Calculated properties

A defect pair of a vacant O site and a vacant O site in quartz (SiO$_2$) in #154 (M$_{tot}$ = 1 μ_B at q = +1, M$_{tot}$ = 0 μ_B at q = 0, metastable state at q = +1) was studied in HISS (remark: one charge is never the lowest (negative U)), where its mass-weighted lattice relaxation ΔQ between the +1 and 0 charge states equals 2.53 amu^½ Å and its maximum atomic displacement between charge states +1 and 0 equals 0.26 Å.
A Zn atom (bonded to 4 O and 1 H; to 5 O without the defect; 1.68 Å from the defect) at an O vacancy with one H 2.5 Å away (charge -1; as H on metal; the missing O was bonded to 2 In and 2 Zn; the metals nearest to the vacant site are In at 1.6 Å, In at 1.9 Å, In at 2.5 Å, Zn at 2.5 Å and Zn at 2.8 Å) in amorphous In-Ga-Zn oxide (In:Ga:Zn = 5:1:6) was studied in LAK on r2SCAN geometries (remark: such values missed their lab check; a learned potential made the glass; it may ionize in a larger cell; metals trap two of the electrons, and in HSE06 such forms are almost never as stable as charge +1; includes a lasting rearrangement of the glass), where its zinc-67 quadrupolar coupling C_Q equals 12.5 MHz.
W diffusion via vacancies in AlRh in #221 (on the Rh sublattice, in a pair with one Rh vacancy) was studied in r2SCAN, where its Bader charge of W in the lowest-energy configuration equals -2.57 e, its magnetic moment of W in the lowest-energy state equals 0 Bohr magnetons, its ΔV$_{rel}$ (ground state) equals -0.1 Å³, its shortest W–Al interatomic distance in the most stable configuration equals 2.58 Å and its shortest W–Rh interatomic distance in the most stable configuration equals 3.01 Å.
An O atom (bonded to 2 In and 1 Ga at 1.82 to 2.18 Å) in amorphous In-Ga-Zn-O (In:Ga:Zn = 3:2:1) (sample 8, generated by quenching, no defect introduced) was studied in r2SCAN with semicore states (remark: such values missed their lab check; a learned potential made the glass), where its ¹⁷O quadrupolar coupling constant C_Q equals 5.23 MHz.